crystal & system & theory & remark & result \\
\hline
a-HfO2 (6.7 OH/nm²) & tetraisopropoxohafnium adsorbed on a full inhibitor layer of aniline (bound by aniline + OH* → C6H6N* + H2O; 4.2 per nm²), 10 Pa gas pressure, 1.19 nm² cell & transition-state theory on optB88-vdW//r²SCAN+rVV10 & not checked against measurements; crowded by its periodic images; one patch of a glass that a learned potential made; with estimated vibrations & log10 of the equilibrium site occupancy (fraction of sites) by the intact molecule at 250 °C, neglecting reactions -3.6 \\
bare W(110) slab & reaction MoO2Br2 → MoO2Br* + Br*, 1.13 nm² periodic slab model & r²SCAN+rVV10 & not checked against measurements & adsorbed-product state energy with respect to the isolated reactants -5.73 eV \\
bare Ru(0001) & reaction C6H13S* → C6H13* + S* at a full inhibitor layer of hexanethiol (bound by HexSH → C6H13S* + ½ H2; 5.7 per nm²), 1.57 nm² cell & transition-state theory on r²SCAN+rVV10 & this method missed its lab check on layers' densities and losses; the loss may only thin the layer; the product can fall back, so it assumes a further step that takes 1 s; the products may lie far above their lowest places; with estimated vibrations & log10 of the site-normalised net rate (s⁻¹) at 150 °C, parallel reactions not considered -4.7; log10 of the site-normalised net rate (s⁻¹) at 250 °C, parallel reactions not considered -3.9 \\
bare TiN(100) & reaction MoO2Cl2 → MoO2Cl2* (between the inhibitors) at a full inhibitor layer of 2,2,6,6-tetramethyl-3,5-heptanedione (enol) (bound by Hthd → C11H19O2* + ½ H2; 1.7 per nm²), 1.78 nm² cell, gas at 10 Pa & transition-state theory on rev-vdW-DF2//r²SCAN+rVV10 & not checked against measurements; from a constrained structure, not a true saddle; its electronic state is in doubt; the adsorbed precursor is ionized, so this holds only at about one per cell; the top may be a constrained point on the way into the layer; with estimated vibrations & log10 of the site-normalised net rate (s⁻¹) at 250 °C, parallel reactions not considered 4.2; log10 of the site-normalised net rate (s⁻¹) at 400 °C, parallel reactions not considered 3.9; log10 of the site-normalised net rate (s⁻¹) at 550 °C, parallel reactions not considered 3.4 \\
a-SiO2 (4.1 OH/nm²) & bis(N,N'-diisopropylacetamidinato)cobalt adsorbed on a full inhibitor layer of (dimethylamino)trimethylsilane (bound by SiMe3(NMe2) + H* → SiC3H9* + C2H7N; 2.8 per nm²), 10 Pa gas pressure, 1.45 nm² cell & transition-state theory on HSE06-D3(BJ)//r²SCAN+rVV10 & not checked against measurements; one patch of a glass that a learned potential made; the slab has a lower form; with estimated vibrations & log10 of the equilibrium site occupancy (fraction of sites) by the intact molecule at 250 °C, neglecting reactions -8.6 \\
bare Cu(111) & reaction Mn(EtCp)2 → Mn(EtCp)* + EtCp* (Mn(EtCp)2 = bis(ethylcyclopentadienyl)manganese), 0.88 nm² cell & rev-vdW-DF2//r²SCAN+rVV10 & r2SCAN+rVV10 missed its lab check on barriers; crowded by its periodic images; includes a change of spin, on which the methods differ by about 1 eV & activation barrier from the adsorbed state 1.07 eV \\